First-principles data

compound & system & method & remark & result \\
\hline
anatase TiO2 with 2 Sc for Ti and 1 O vacancy in 16 formula units & lowest arrangement found, stress-free, space group Pm & PBEsol & not checked against measurements & minimum Γ-point optical phonon wavenumber (47-atom cell, without LO/TO splitting) 59 cm-1; frequency of the highest zone-center optical mode (47 atoms per cell, no LO/TO splitting) 887 cm-1 \\
perovskite-structured SrTiO3 & fully strained epitaxial (111) film on SrMoO3, monoclinic Cc phase & PBEsol & not checked against measurements; functionals give different space groups & minimum Γ-point optical phonon wavenumber (20-atom cell, without LO/TO splitting) 34 cm-1; frequency of the highest zone-center optical mode (20 atoms per cell, no LO/TO splitting) 804 cm-1 \\